{"formula": "TiTaRu2", "sg": "Fm-3m", "xc": "r2SCAN meta-GGA", "⟨vF⟩ [10⁵ m/s]": 3.588}